Computed values

the tetragonal CaY2O2(1 0 1) surface (space group I4/mmm) (11.3 Å thick) was studied in hybrid DFT (HSE06) (remark: doubtful: it includes the strain energy of another functional's geometry), where its surface formation energy equals 0.76 J/m².

The Vac_Zr^{×} defect (site 2 of 4) in trigonal HfZr4NbN6 (space group P3m1) (vs. pure elements, 36 atoms/cell) was studied in SevenNet-0 (machine-learned potential), where its energy of formation equals 2.59 eV.

rhombohedral Ba3SrMg8 (space group R3m) was studied in DFT-LDA, where its density of states within about 0.4 eV of the Fermi energy equals 0.887 states/eV per atom.

Within DFT (r2SCAN), tetragonal Ce2Pd2Cd (space group P4/mbm) is found to have a calculated E_g of 0.00 eV.

the hexagonal La3CoGa3Ge2(10-10) surface (space group P-62m) (18.6 Å thick) was studied in DFT (PBEsol), where its workfunction equals 2.83 eV.

The Vac_Ba^{×} defect in trigonal BaMgO2 (space group P3121) (vs. pure elements, 36 atoms/cell) was studied in mBEEF (remark: doubtful: it includes the strain energy of another functional's geometry), where its energy of formation equals 8.08 eV.

The As_Sb defect in cubic CuSbSe (space group P213) (1-in-8 replacement) was studied in DFT (r2SCAN), where its lattice parameter a equals 6.273 Å, its average of the 4 shortest interatomic distances from the doping site equals 2.493 Å and its atomic volume change ΔΩ/Ω_0 equals -1.473 %.

Within HSE12s, Fe3RuZn12 (space group Amm2) (remark: not the ground state) is found to have a magnetization M of 0.52 μB per atom.